Formula & Symmetry & Method & Result \\
\hline
monoclinic LaWO$_{4}$F & #12 & DFT-r2SCAN & number of electrons in occupied 5d states per La atom 1.0; centroid of the occupied La 5d PDOS (E$_{VBM}$ = 0) -2.55 eV; number of electrons in occupied 4f states per La atom 0.2; centroid of the occupied La 4f PDOS (E$_{VBM}$ = 0) -1.62 eV; number of electrons in occupied 5d states per W atom 3.1; centroid of the occupied W 5d PDOS (E$_{VBM}$ = 0) -3.28 eV \\
MgCo5MnO12 & P1 & r2SCAN+U+rVV10 shifted to the HSE06 gap & refractive index n (λ → ∞) 2.58; electronic dielectric constant 6.66; index of refraction n for 589 nm light 2.85; long-wavelength birefringence 0.513; double refraction for 589 nm light 0.660; threshold energy for direct absorption of 1 per micrometer 2.63 eV \\
cubic K$_{2}$NaYF$_{6}$ & #225 & DFT-r2SCAN & electron effective mass for density of states calculations 0.56 m0; 300 K effective density of conduction-band states N$_{C}$ 1.1e+19 cm^-3; energy difference between the first and second conduction bands 1.86 eV; hole mass 5.5 m0; hole DOS effective mass 19 m0; 300 K effective density of valence-band states N$_{V}$ 2.1e+21 cm^-3 \\
monoclinic MnSO$_{3}$ & #14 & r2SCAN+U & mean Bader charge on manganese atoms 1.61 e; mean Bader charge on sulfur atoms 2.59 e; mean Bader charge on oxygen atoms -1.40 e \\
rhombohedral Sr$_{6}$Bi$_{2}$Al$_{12}$O$_{27}$ & #146 & DFT-r2SCAN & linear pressure coefficient of E$_{g}$ 20.3 meV/GPa; calculated volumetric deformation potential of the energy gap -1.82 eV; calculated volume deformation potential of the minimum direct band gap -1.75 eV; bulk modulus under hydrostatic loading 89.8 GPa \\
orthorhombic TiMnCoGa & #47 & DFT-r2SCAN & EFG tensor eigenvalue V$_{zz}$ for Ga 5.83 ×10²¹ V/m²; EFG asymmetry parameter η at the Ga site 0.40; size of the Ga NMR quadrupolar coupling C$_{Q}$ 24.1 MHz; frequency of the uppermost Ga NQR line 12.4 MHz \\
orthorhombic BaPd & #63 & DFT-r2SCAN & volume per atom 30.6 Å3/atom \\
triclinic HgC$_{2}$NH$_{2}$I$_{2}$ & #2 & r2SCAN+rVV10 & electron effective mass for density of states calculations 5.4 m0; 300 K effective density of conduction-band states N$_{C}$ 3.1e+20 cm^-3; energy difference between the first and second conduction bands 0.23 eV; hole mass 2.1 m0; hole DOS effective mass 2.5 m0; 300 K effective density of valence-band states N$_{V}$ 1e+20 cm^-3 \\
orthorhombic Nb$_{5}$NiRu$_{6}$ & #71 & DFT-r2SCAN & Nb 4d contribution to N(E$_{F}$) in states per eV per Nb atom 0.69; Ni 3d contribution to N(E$_{F}$) in states per eV per Ni atom 0.60; Ru 4d contribution to N(E$_{F}$) in states per eV per Ru atom 0.55 \\
triclinic C$_{32}$H$_{32}$N$_{2}$O$_{4}$S$_{4}$ & #2 & r2SCAN+rVV10 & hole effective mass at 7° from the b axis 15 m0; hole effective mass at 10° from the normal to the bc plane 28 m0 \\
orthorhombic Y$_{3}$Ru & #63 & DFT-r2SCAN & real permittivity ε′ at 633 nm 0.39; imaginary relative permittivity (2nk) at 633 nm 20 \\
triclinic BaCuZn$_{2}$F$_{8}$ & #2 & DFT-HSE06 & largest unsigned sphere-projected magnetic moment among copper sites 0.83 μ_B \\
Y4IrSi3 & Pmm2 & DFT-r2SCAN & elastic tensor component C$_{11}$ 148 GPa; elastic tensor component C$_{12}$ 77.7 GPa; elastic tensor component C$_{13}$ 66.5 GPa; elastic tensor component C$_{22}$ 145 GPa; elastic tensor component C$_{23}$ 57.8 GPa; elastic tensor component C$_{33}$ 160 GPa \\
rhombohedral LaCuF$_{6}$ & #166 & r2SCAN shifted to the HSE06 gap & refractive index n (λ → ∞) 1.76; electronic dielectric constant 3.09; index of refraction n for 589 nm light 1.81; long-wavelength birefringence 0.109; double refraction for 589 nm light 0.132; Abbe value 17 \\
cubic EuNiH$_{3}$ & #221 & DFT-r2SCAN & interband imaginary permittivity ε″ at 3 eV 6.2; interband imaginary permittivity ε″ at 5 eV 3.0 \\
Ca2RuPtN & P4/mmm & DFT-r2SCAN & lightness in the CIE L*a*b* color space 83; a* 6; colour coordinate b* 14; colour coordinate C* (CIELAB) 16 \\
trigonal AcGeIrO$_{6}$ & #163 & DFT-r2SCAN & first-neighbor distance r(Ge–O) 1.90 angstrom; first-neighbor distance r(Ir–O) 1.96 angstrom; first-neighbor distance r(Ac–O) 2.53 angstrom \\
Ag2PbZrCl8 & P-1 & r2SCAN+rVV10 & electron effective mass for density of states calculations 6.1 m0; 300 K effective density of conduction-band states N$_{C}$ 3.8e+20 cm^-3; energy difference between the first and second conduction bands 0.04 eV; hole mass 2.1 m0; hole DOS effective mass 4.9 m0; 300 K effective density of valence-band states N$_{V}$ 2.7e+20 cm^-3 \\
Sr2PdNpO6 & C2/m & DFT-r2SCAN & hull distance 57 meV atom⁻¹; E$_{coh}$ per atom 5.61 eV/atom; theoretical density 6.81 g/cm³; formation energy E$_{f}$ calculated with spin–orbit coupling (SOC) -2.728 eV/atom \\
TlAgPuBr6 & P-31c & r2SCAN+rVV10 & magnitude of the spin contribution to the plutonium magnetic moment in the presence of SOC 3.85 μ_B; net spin magnetic moment including spin–orbit interaction 3.86 μB per formula unit \\
orthorhombic NiMn$_{2}$Se$_{5}$ & #63 & r2SCAN+rVV10 & mean Bader charge on nickel atoms 0.38 e; mean Bader charge on manganese atoms 1.11 e; mean Bader charge on selenium atoms -0.52 e \\
monoclinic V$_{8}$WMo$_{4}$ & #8 & DFT-r2SCAN & nearest-neighbour spacing d(V–V) 2.46 angstrom; first-neighbor distance r(V–Mo) 2.53 angstrom; first-neighbor distance r(V–W) 2.61 angstrom \\
hexagonal Gd$_{3}$Mn$_{2}$C$_{6}$ & #176 & DFT-r2SCAN & volume per atom 13.2 Å3/atom \\
K4Nb2OS10 & Pca21 & r2SCAN+rVV10 & mean Bader charge on potassium atoms 0.85 e; mean Bader charge on niobium atoms 2.08 e; mean Bader charge on oxygen atoms -1.08 e; mean Bader charge on sulfur atoms -0.65 e \\
monoclinic BSeF & #6 & DFT-HSE06 & calculated direct gap E$_{g}$^dir 4.43 eV; calculated E$_{gap}$ with SO coupling 4.36 eV \\
trigonal CdZnSeS & #156 & r2SCAN shifted to the HSE06 gap & n$_{o}$(589 nm) 2.55; RI at 589 nm (along c) 2.56 \\
monoclinic TlAlBr$_{4}$ & #13 & r2SCAN+rVV10 & number of electrons in occupied 6s states per Tl atom 2.0; centroid of the occupied Tl 6s PDOS (E$_{VBM}$ = 0) -2.98 eV; number of electrons in occupied 6p states per Tl atom 0.7; number of electrons in occupied 3p states per Al atom 1.6; number of electrons in occupied 4p states per Br atom 5.4; centroid of the occupied Br 4p PDOS (E$_{VBM}$ = 0) -1.49 eV \\
orthorhombic Ba$_{2}$CoF$_{6}$ & #64 & r2SCAN+U & hole eff. mass (c direction) 38 m0 \\
rhombohedral Ba$_{2}$Pd$_{6}$GaB & #166 & DFT-r2SCAN & elastic tensor component C$_{11}$ 129 GPa; elastic tensor component C$_{12}$ 70.9 GPa; elastic tensor component C$_{13}$ 77.6 GPa; elastic tensor component C$_{33}$ 133 GPa; elastic tensor component C$_{44}$ 27.0 GPa; elastic tensor component C$_{14}$ -9.6 GPa \\
Na$_{4}$NiO$_{6}$Ru & No. 5 & r2SCAN+U & volume per atom 10.8 Å3/atom \\
monoclinic Y$_{3}$Co$_{2}$Ge$_{4}$ & #12 & DFT-r2SCAN & E$_{form}$ -0.66 eV/atom \\
MgTiN2 & R-3m & DFT-r2SCAN & electron effective mass for density of states calculations 1.3 m0; 300 K effective density of conduction-band states N$_{C}$ 3.7e+19 cm^-3; energy difference between the first and second conduction bands 2.33 eV; hole mass 0.49 m0; hole DOS effective mass 1.0 m0; 300 K effective density of valence-band states N$_{V}$ 2.5e+19 cm^-3 \\